Simulation summary

At the r²SCAN (Freysoldt) level, threefold-coordinated oxygen vacancy adjacent to La and Al in polar HfO₂ at Δμ(O) = −2 eV shows a relaxation energy for the first trapped electron of 0.964 eV, a photoionization energy of the first trapped electron of 2.04 eV and a binding energy of 3.00 eV.